First-principles data

Within r²SCAN, the (001) surface of CdO (P42/mnm) (5.4 Å film) is found to have a γ_surf of 1.1 J/m². Experiment gives CdO (Fm-3m) a mean surface energy of 0.5 J/m² (rough surface enthalpy from heat of dissolution of powder, heat of solution calorimetry).
The (11-20) surface of ordered HgS0.2Se0.8 (R3m, no. 160) (8.6 Å thick film) was studied in PET-MAD-S 1.6 (machine-learned potential), where its γ_surf equals 0.2 J/m².
The (110) surface of Cu3Ni2 (I4/mmm, no. 139) (7.0 Å thick film) was studied in r²SCAN (remark: doubtful: it includes the strain energy of another functional's geometry), where its γ_surf equals 2.1 J/m².
The (010) surface of Al5Cu3Ag2 (C2/m, no. 12) (6.2 Å thick film) was studied in revPBE+D3(BJ) (remark: doubtful: it includes the strain energy of another functional's geometry), where its γ_surf equals 1.9 J/m².
The (100) surface of ZnCd2SSe2 (I-4m2, no. 119) (4.2 Å thick film) was studied in DFT-LDA (remark: doubtful: it includes the strain energy of another functional's geometry), where its γ_surf equals 0.4 J/m².
The (100) surface of Bi2Li2Se3S (Imm2, no. 44) (8.4 Å thick film) was studied in RPBE (remark: doubtful: it includes the strain energy of another functional's geometry), where its γ_surf equals 0.2 J/m².
Within SevenNet-l3i5 (machine-learned potential), the (100) surface of BaSeS3 (P21/m) (16.3 Å film) is found to have a γ_surf of 0.2 J/m².
Within WC, the (110) surface of NbVO4 (I41md, no. 109) (7.0 Å thick film) (remark: doubtful: it includes the strain energy of another functional's geometry) is found to have a γ_surf of 1.2 J/m².
The (001) surface of NbHfO4 (P21/c, no. 14) (5.3 Å thick film) was studied in DFT-LDA (remark: doubtful: it includes the strain energy of another functional's geometry), where its γ_surf equals 1.4 J/m².
Within GGA-PBEsol, the (010) surface of ordered GaP0.4As0.6 (Cm, no. 8) (3.9 Å thick film) is found to have a γ_surf of 0.6 J/m².
The (110) surface of KCl (6.6 Å thick film) was studied in r²SCAN, where its γ_surf equals 0.3 J/m². Experiment gives KCl (Fm-3m) a mean surface energy of 0.11 J/m² (298 K).
The (010) surface of Pd5PtSi3 (Amm2, no. 38) (11.1 Å thick film) was studied in r²SCAN, where its γ_surf equals 1.5 J/m².
Within GGA-PBEsol, the (11-20) surface of Ga2AlSbAs2 (P3m1) (6.2 Å film) is found to have a γ_surf of 0.7 J/m².
Within PBE+D3(BJ), the (101) surface of GaNaSe2 (I4/mcm, no. 140) (9.9 Å thick film) (remark: doubtful: it includes the strain energy of another functional's geometry) is found to have a γ_surf of 0.6 J/m².
Within GGA-PBEsol, the (11-20) surface of Al2GaIn2P5 (R3m, no. 160) (8.0 Å thick film) (remark: doubtful: it includes the strain energy of another functional's geometry) is found to have a γ_surf of 0.8 J/m².
Within GGA-PBE, the (100) surface of Pd2LaSi2 (I4/mmm, no. 139) (6.5 Å thick film) is found to have a γ_surf of 1.3 J/m².
The (100) surface of MoW2Si6 (C2/m, no. 12) (11.8 Å thick film) was studied in GGA-PBE, where its γ_surf equals 2.4 J/m².
Within WC, the (110) surface of InP (6.2 Å thick film) (remark: doubtful: it includes the strain energy of another functional's geometry) is found to have a γ_surf of 0.7 J/m². As measured, it has a surface energy of 0.86 J/m² ((110) face, fracture surface energy).
Within SevenNet-0 (machine-learned potential), the (010) surface of Ga2AlAs3 (Imm2) (12.1 Å film) is found to have a γ_surf of 0.5 J/m².
Within r2SCAN+rVV10, the (100) surface of ordered Mg0.2Hg0.8Te (I-4m2, no. 119) (9.2 Å thick film) (remark: doubtful: it includes the strain energy of another functional's geometry) is found to have a γ_surf of 0.3 J/m².
Within DFT-LDA, the (100) surface of MoHfN2 (Pnnm, no. 58) (5.0 Å thick film) (remark: doubtful: it includes the strain energy of another functional's geometry) is found to have a γ_surf of 2.6 J/m².
The (111) surface of ordered Mg0.25Cd0.75 (Pm-3m, no. 221) (7.7 Å thick film) was studied in PBE+D3(BJ) (remark: doubtful: it includes the strain energy of another functional's geometry), where its γ_surf equals 0.7 J/m².
Within BLYP+D3, the (010) surface of ZnAs (Pbca, no. 61) (11.0 Å thick film) is found to have a γ_surf of 0.9 J/m².
The (100) surface of WMoSi4 (Cmmm) (9.1 Å film) was studied in r²SCAN (remark: doubtful: it includes the strain energy of another functional's geometry), where its γ_surf equals 2.3 J/m².